## orthorhombic Zr3SnB in Cmcm
r²SCAN results
shear modulus G: 76.1 GPa
E: 189 GPa
Poisson's ratio: 0.24
density: 6.74 g/cm3
bulk modulus under hydrostatic loading: 120 GPa
universal anisotropy index (5G_V/G_R + K_V/K_R − 6): 0.47

## orthorhombic Ba4CoTaO8 in Cmmm
r²SCAN+U results
shear modulus G: 49.2 GPa
E: 127 GPa
Poisson's ratio: 0.29
density: 6.87 g/cm3
bulk modulus under hydrostatic loading: 101 GPa
universal anisotropy index (5G_V/G_R + K_V/K_R − 6): 0.22